We ran a mean-field microkinetic model on optB88-vdW//rev-vdW-DF2 (worse than guessing on published processes) on thermal ALD of TiSi2 on Si/Ti-terminated C54-TiSi2(131) (axes a < b < c) from TiF4, then SiH3CH3 (doses: 10 Pa for 2 s then 100 Pa for 10 s, with 5 s purges) (remark: this model missed its lab check; some by-products' volatility is assumed; saturation is unsure, as dense layers rebuild the surface; no growth of TiSi2, with solid C favoured; that may be false, as this functional puts deposition too far uphill) and found that its net Si growth per cycle (100 °C) is 0.00 atoms/nm², its net Ti growth per cycle (100 °C) is 0.00 atoms/nm², its net Si growth per cycle (200 °C) is 0.00 atoms/nm², its net Ti growth per cycle (200 °C) is 0.00 atoms/nm², its net Si growth per cycle (300 °C) is 0.00 atoms/nm² and its net Ti growth per cycle (300 °C) is 0.00 atoms/nm². We ran a mean-field microkinetic model on RPBE//rev-vdW-DF2 (worse than guessing on published processes) on thermal ALD of Ti5Si3 on Si/Ti-terminated Ti5Si3(0001) from TiCpCl3, then SiCl4, then H2 (doses: 10 Pa for 2 s then 100 Pa for 10 s then 100 Pa for 10 s, with 5 s purges) (remark: this model missed its lab check; the model has no sink for the precursor's carbon, so any that stays limits growth; some by-products' volatility is assumed; etching, with solid TiC favoured; that may be false, as this functional puts deposition too far uphill; the amount may depend on the film's assumed reach) and found that its net Si growth per cycle (400 °C) is -2.9 atoms/nm² and its net Ti growth per cycle (400 °C) is -4.9 atoms/nm².